At the AM05 level, substitutional Zn on the Mg site (Zn_Mg) in tetragonal Au2Mg [I4/mmm] (20% Zn-doped) shows a DOS within ~0.4 eV of E_F of 0.291 states/eV per atom.
At the PBE level, substitutional Cs on the K site (Cs_K) (site 2 of 2) in tetragonal KO3 [I4/mcm] (sublattice concentration 1/8) (remark: doubtful) shows a DOS within ~0.4 eV of E_F of 0.664 states/eV per atom.